Simulation summary

According to HSE06-D3(BJ) on r2SCAN+rVV10 geometries, an antiparallel bilayer of GaSe-type AlSe on PtSe2 in AbC BaaB stacking (sites lettered from the bottom, anions in capitals, strained to a common lattice) (remark: not checked against measurements) has a Δφ (electrostatic potential in vacuum, above minus below) of 114.4 mV.
According to r2SCAN+rVV10, the etch step *OH + *OH → *O + H2O(g) (H2O forming from OH and a neighbouring OH; once the site has reacted with 2 HF) on bare monoclinic WO3(001) (1.08 nm² cell) (remark: not checked against measurements; the initial surface may have a lower form) has an E_a of 0.88 eV and a reverse barrier from the adsorbed products of 1.15 eV.
At the r²SCAN level, Al in bcc W at the Σ = 3 symmetric tilt boundary, GB plane (112), rotation axis [1-10] (substituting on the most compressed W site, one solute atom per 0.74 nm²) (remark: this method missed its lab check) shows an E_seg relative to a substitutional site in bulk W (negative if bound) of 0.11 eV.
At the BEEF-vdW on rev-vdW-DF2 geometries level, an ordered monolayer of the thiol C8H18S (R-SH → RS* + H*, R = octyl, H* on a surface anion) on clean MgO(100) (3.25 molecules per nm², 2 per cell) (remark: not checked against measurements; protons moved, so the layer isn't quite the equation's product) shows a monolayer formation energy per molecule from the uncoated substrate and the vapor (negative values favorable) of -0.82 eV.
According to HISS, a Si vacancy near the interface of pseudomorphic Si0.5Ge0.5 on Si(001) (4.8 Å into the Si from interface 1, at a site bonded to 4 Si) (remark: one site in one model; one charge is only metastable; a nearby site is lower; a lower state of another sort isn't counted; the same calculation in HSE06 missed its lab check) has a trap energy E_T − E_V for the +2/+1 transition, with respect to the Si0.5Ge0.5 valence band of -0.33 eV.
At the ωB97M-V//r2SCAN+rVV10 level, the etch step *Ga + *OH + HF(g) + H2O(g) → *Ga-F + H2O(g) + H2O(g) (HF turning OH into H2O, with H2O as the proton's relay) on GaN(0001), with OH on three in four of the top Ga atoms and H2O on the rest (1.05 nm² cell) (remark: not checked against measurements; a barrierless path may exist; a higher saddle may lie on the way; a lower path may exist; other bonds change too; the polar slab has an unscreened field; the surface is metastable, as it has a lower form) shows an overall energy barrier, desorption included (largest energy rise from any state to any later state) of 1.00 eV.
At the r2SCAN+rVV10 level, an antiparallel bilayer of GaSe-type AlSe on ZrS2 in AbC BaaB stacking (sites lettered from the bottom, anions in capitals, strained to a common lattice) (remark: not checked against measurements) shows an energy relative to AbC AccA stacking of 11.96 meV per unit cell, an interlayer distance between facing atomic planes of 3.257 angstrom, a Δφ (electrostatic potential in vacuum, above minus below) of 35.8 mV, an interlayer C-mode frequency (rigid-layer approximation) of 13.1 1/cm, a layer-breathing phonon frequency with the layers treated as rigid of 32.1 1/cm and a transferred electron density Δn (bottom layer → top layer) of -1.11 ×10¹² cm⁻².
At the DD-RSH-CAM level, the Si_Te defect in ordered Mg0.75Cd0.25Te (P-43m, cubic) (an ordered alloy) shows a d_NN(Si–Te) at q = +4 of 2.64 angstrom, a silicon displacement from the lattice site in the +4 charge state of 2.39 angstrom, a d_NN(Si–Cd) at q = +2 of 2.49 angstrom, a silicon displacement from the lattice site in the +2 charge state of 2.34 angstrom, a d_NN(Si–Cd) at q = 0 of 2.60 angstrom and a silicon displacement from the lattice site in the 0 charge state of 0.10 angstrom.